Formula  Space group  Case  Functional  Remark  Result
one H sitting in an O vacancy of amorphous Ga-Zn oxide having Ga:Zn = 5:1  -  E$_{F}$ − E$_{CBM}$ = 0, vs. ½O$_{2}$ and ½H$_{2}$  r2SCAN  a learned potential made the glass; not checked against measurements  σ of the defect formation energy E^f over all sampled sites for q = +1 0.41 eV; σ of the defect formation energy E^f over all sampled sites for q = -1 0.43 eV
gas-phase dissociative electron attachment e⁻ + AlH2(nPr) → AlH2 + nPr⁻  -  -  r²SCAN-D4//ωB97X-D3(BJ)  not checked against measurements  thermochemical onset at 0 K 3.18 eV
isolated He⁰–Mo⁰ atom pair  -  lowest electronic state found, head-on collision, vs. center-of-mass energy  scalar-relativistic MP2  not checked against measurements  r$_{min}$ at 1000 eV 0.2625 Å; r$_{min}$ at 3000 eV 0.1476 Å
bare W(110)  -  reaction Mo(C6H6)2 → C12H11Mo* + H* (by C-H scission) at a full inhibitor layer of aniline (bound by aniline → C6H6N* + ½ H2; 2.0 per nm²), 1.48 nm² cell  r²SCAN+rVV10  a spectator ligand has slipped on or left its metal; an unconfirmed saddle; other bonds change too  Bader net atomic charge of the reacting W at the saddle point 0.49 e; Bader net atomic charge of the reacting C at the saddle point -0.38 e; Bader net atomic charge of the reacting H at the saddle point -0.18 e
CH3CHC adsorbed on Si/Ti-terminated C54-TiSi2(131) (axes a < b < c)  -  -  rev-vdW-DF2  -  minimum adsorbate–surface C–Si distance 1.90 Å; minimum adsorbate–surface C–Ti distance 2.24 Å; length of the longest C-C bond within the adsorbed species 1.51 Å; longest C-H bond length in the adsorbate 1.11 Å
hydroxylated monoclinic ZrO2(-111), with 4.5 bridging OH per nm²  -  reaction [C4H9S]* + Ru(EtCp)2 → EtCp* + [C4H9S]Ru(EtCp)* (Ru(EtCp)2 = bis(ethylcyclopentadienyl)ruthenium) at a full inhibitor layer of butanethiol (bound by BuSH + OH* → C4H9S* + H2O; 3.0 per nm²), less one molecule per cell,, 1.33 nm² cell  rev-vdW-DF2//r²SCAN+rVV10  not checked against measurements; the separated products may be too high  overall energy change of reaction from isolated reactants to isolated products 2.80 eV
Cu$_{2}$O(100) surface bearing 5.6 bridging OH groups per nm², representing the native oxide of copper  -  reaction Ru(C6H6)(chd) → C12H13Ru* + H* (by C-H scission, and then H2O leaves to the gas, taking the surface's OH with it; Ru(C6H6)(chd) = (benzene)(1,3-cyclohexadiene)ruthenium), 10 Pa gas pressure, 1.43 nm² cell  transition-state theory on HSE06-D3(BJ)//r²SCAN+rVV10  not checked against measurements  Arrhenius activation energy for desorption of the gaseous product at 250 °C 0.53 eV; base-10 logarithm of the product desorption rate constant in s⁻¹ at 250 °C 10.5
dissociative electron capture by gaseous GeFI$_{2}$ to give GeFI⁻ and atomic iodine  -  -  CCSD(T)//ωB97X-D3(BJ)  not checked against measurements  thermochemical onset at 0 K -0.63 eV
the aqueous reaction H2O2 + SiH2(OH)(AsH2) → H2O + SiH2(OH)(OAsH2)  -  undissociated molecules at 1 mol/L in pure water, no explicit solvent  PBE0-D3(BJ)/SMD//B3LYP-D4  checked against only a few measurements  Gibbs free energy of reaction at 25 °C -366.6 kJ mol⁻¹
non-crystalline SiO$_{2}$ with 4.1 surface OH groups per square nanometer  -  tetrakis(dimethylamido)hafnium adsorbed on a full inhibitor layer of butanoic acid (bound by nPrCOOH + OH* → C4H7O2* + H2O; 3.4 per nm²), less one molecule per cell,, 1.45 nm² supercell  transition-state theory on r²SCAN+rVV10  not checked against measurements; one patch of a glass that a learned potential made; the slab has a lower form; with estimated vibrations  log10 of the rate coefficient for molecular desorption in s⁻¹ at 150 °C 11.3
baddeleyite-type hafnium oxide  -  defect pair of a N interstitial and a H interstitial, charge 0, C1 symmetry, local vibrational mode: the 4th highest of 4, mainly a stretch of O-N  r2SCAN  its lab check passed, but had no case like this  change in harmonic vibrational frequency on ¹⁵N labelling of the ¹⁴N atom of the defect -14.9 cm^-1; harmonic wavenumber shift Δν for ¹⁸O-for-¹⁶O substitution at one oxygen atom 1.48 Å from the defect's nitrogen -24.0 cm^-1
gaseous Al(NH2)  -  name: amidoaluminium  B2GP-PLYP-D3(BJ)//ωB97X-D3(BJ)  not checked against measurements  adiabatic ionization energy 8.34 eV
Ti_W+V_Se defect complex in free-standing 2H-WSe$_{2}$ single layer  -  -  HSE06  such values missed their lab check  charge-state transition level (+/0) referenced to the VBM -0.12 eV; charge-state transition level (+/0) under the CBM 2.20 eV; Fermi-level position of the +1/0 charge-state transition, with the vacuum level as zero -5.60 eV; charge-state transition level (0/-) referenced to the VBM 0.72 eV; charge-state transition level (0/-) under the CBM 1.36 eV; Fermi-level position of the 0/-1 charge-state transition, with the vacuum level as zero -4.76 eV
tetragonal LaC2  I4/mmm  r2SCAN structure  PBEsol + Boltzmann transport with a constant mean free path  the same calculation in r2SCAN missed its lab check  apparent carrier concentration from the magnitude of the mean Hall coefficient at 295 K 2.26 ×10²² cm⁻³; Hall mobility per nm of mean free path at 295 K 2.21 cm²/(V s)
rutile TiO$_{2}$ supercell (8 formula units) containing 1 oxygen vacancy and 2 Al substituting for Ti  -  single SQS, relaxed to zero stress, space group Cm, ideal rutile axes a ≤ b, single domain, 0 K, constant strain  r²SCAN+rVV10 with PBEsol's Born charges and ε∞  this method missed its lab check; undoped rutile TiO2 comes out much too soft  smallest eigenvalue of the static dielectric tensor 30.2; middle principal value of the diagonalised static permittivity tensor 39.8; largest principal component of the total (electronic + ionic) static dielectric tensor 51.4
IGZO  P2/m, No. 10  defect pair of a missing Ga atom and Sn replacing In, Ga and Zn ordered in rows, charge -1, spin 1/2, on the In site with 6 O at a mean 2.19 Å, about C1 symmetry, nucleus: Zn with 4 O at 1.95 to 2.01 Å, 1.98 Å from the atom with the most spin  DD-PBE0 on HSE06 geometries  -  spin-up minus spin-down electron count in the atom's Voronoi cell 0.008 electrons